Calculations on AuGaH$_{4}$ in Cmmm, #65 (on the lattice of AuInH4) with DFT (r2SCAN) yield a theoretical band gap of 1.00 eV.